1. ordered AlAs0.5Sb0.5 (space group Cm, #8): SCAN atomic volume 26 Å³/atom
2. CrCuF4 (100) surface (space group Cmmm, #65), film thickness 13.5 Å: DFT (PBE) mean nearest-neighbor separation 1.969 Å, film thickness measured between the outermost atomic centers 12.72 Å, closest atom–atom distance 1.907 Å
3. CsCl-type iron rhodium (110) surface, film thickness 8.5 Å: optB88-vdW density of electronic states g(E) within roughly 0.2 eV on either side of the Fermi level 0.836 states/eV per atom, spin polarization ratio near the Fermi energy -65.58 %, maximum local spin moment 3.280 μB
4. naquite (iron monosilicide), (001) surface plane, film thickness 8.8 Å: r2SCAN meta-GGA (remark: doubtful) E_vac − EF 4.6 eV
5. TaGe2Sb (space group R3m), (11-20) surface, 3.7 Å film: DFT (PBE) E_vac − E_VBM 4.8 eV
6. Si3C5 (space group P-43m, #215): PET-MAD-S 1.6 (machine-learned potential) mixing energy relative to C and Si in the Fd-3m structure 84.49 meV atom⁻¹
7. NaCd2Ga (space group F-43m): DFT (PBE) bulk modulus 32 GPa
8. WNbSSe3 (space group Pm, #6), chlorine substitutional on selenium (site 1 of 6), 16.7% Cl doping: r²SCAN+rVV10 (remark: doubtful) density of electronic states g(E) within roughly 0.4 eV on either side of the Fermi level 0.258 states/eV per atom
9. Bi2Sb2SeTe5 (space group C2/m), sheet, 2 layers: r²SCAN+rVV10 computed bandgap energy 0.6 eV
10. rocksalt lithium chloride (110) surface (space group Fm-3m, #225), film thickness 9.1 Å: PBE+D3(BJ) EA 1.7 eV
11. 1T-SnSe2 (space group P-3m1): HSE06@PBE computed smallest direct gap 1.812 eV; vs experiment: smallest direct gap 1.62 eV (CdI2 type (C6), direct transition, optical absorption)
12. zincblende cadmium selenide (space group F-43m, #216): r2SCAN meta-GGA Voigt–Reuss–Hill shear modulus 15.12 GPa, VRH Young's modulus 41.32 GPa, elastic constant C11 62.72 GPa, elastic constant C12 45.86 GPa, elastic constant C44 22.35 GPa, Poisson's ratio (Voigt–Reuss–Hill average) 0.366; vs experiment: CdSe (F-43m): Young's modulus 53 GPa (film, on GaSb (211)B substrate, nanoindentation); CdSe (P63mc): shear modulus 15.3 GPa, Poisson's ratio 0.37